Simulation summary

According to r2SCAN+SOC, MoAg4 [I4/mmm] (remark: doubtful: it includes the strain energy of another functional's geometry) has an E_form of 0.26 eV per atom.
According to RPA@PBEsol, BeFe2Si [Fm-3m] (remark: doubtful: it includes the strain energy of another functional's geometry) has an E_form of -0.28 eV per atom.
According to DFT-HSE06, tetragonal Bi₃AgNi₄Ca₂ [P-4m2, No. 115] has an E_form of -0.27 eV per atom.
According to TM, cubic TiTa₃C₄ [Pm-3m, No. 221] has an E_form of -0.81 eV per atom.
According to r2SCAN+D3(BJ), monoclinic VHf₂Te₆ [C2/m, No. 12] (remark: doubtful: it includes the strain energy of another functional's geometry) has an E_form of -0.78 eV per atom.
According to HSE06+D3(BJ), Pd2GeS6 [C2/m] (remark: doubtful: it includes the strain energy of another functional's geometry) has an E_form of -0.34 eV per atom.
At the DFT (LDA) level, rhombohedral Sr₂TeI₂ [R-3m, No. 166] shows an E_form of -1.96 eV per atom.
According to r2SCAN+SOC, monoclinic Ir₁₀VNb [C2/m, No. 12] (remark: doubtful: it includes the strain energy of another functional's geometry) has an E_form of -0.37 eV per atom.
At the rev-vdW-DF2 level, trigonal TiP₂O₆F₂ [P-3, No. 147] shows an E_form of -2.70 eV per atom.
According to DFT-PBEsol, orthorhombic InCa₂ [Cmcm, No. 63] has an E_form of -0.31 eV per atom.
According to DFT (LDA), tetragonal GaCdMn₂ [P4/mmm, No. 123] has an E_form of 0.26 eV per atom.
According to optPBE-vdW, trigonal MoZrSnSe₆ [P3m1, No. 156] (remark: doubtful: it includes the strain energy of another functional's geometry) has an E_form of -0.63 eV per atom.
At the DFT-r2SCAN level, TaNb2SiC4 [P3m1] (P3m1 order with 30% unlike pairs) shows an E_form of -0.06 eV per atom.
According to r2SCAN+rVV10, monoclinic Rh₄Ta₄As₃P [Pm, No. 6] (remark: doubtful: it includes the strain energy of another functional's geometry) has an E_form of -0.62 eV per atom.
At the r2SCAN+rVV10 level, hexagonal TaTi₅ [P-62m, No. 189] shows an E_form of 0.06 eV per atom.
According to MS-B86bl, AuCu8 [I4/mmm] (remark: doubtful: it includes the strain energy of another functional's geometry) has an E_form of -0.02 eV per atom.